Computed values

(0 0 1) β-zinc molybdate surface, 4.9 Å thick film
functional: HSEsol
ionization energy: 8.99 eV